Computed values

Task: estimate the DFT (LDA) result for the (001) surface of Hf2NbN3 in Cmcm (6.7 Å film).
Answer: work function 2.57 eV

Task: estimate the r²SCAN+rVV10 result for ZnNiLa (10-10) in P-62m, hexagonal (12.3 Å film).
Answer: work function 2.76 eV

Q: What does DFT (PBE) give for ordered Zr0.5Ti0.5N (10-10) in R-3m, rhombohedral (4.5 Å film)?
A: The work function is 3.92 eV.

Q: What does DFT (PBE) give for Al3CuNi (11-20) in P3m1, trigonal (8.1 Å film)?
A: The work function is 4.58 eV.

Q: What does DFT (PBE) give for Mn2SrAs2 (11-20) in P-3m1, trigonal (7.9 Å film) (remark: not the ground state)?
A: The work function is 3.39 eV.

Task: estimate the PBE+D3(BJ) result for a 2D sheet of VWS4 in C2/m, monoclinic (2 layers).
Answer: work function 5.88 eV

Task: estimate the DFT (LDA) result for Ge5Si2C (11-20) in P3m1, trigonal (5.6 Å film).
Answer: work function 4.75 eV

Q: What does DFT (PBE) give for Sn2CuAu (11-20) in P-3m1, trigonal (4.3 Å film)?
A: The work function is 4.39 eV.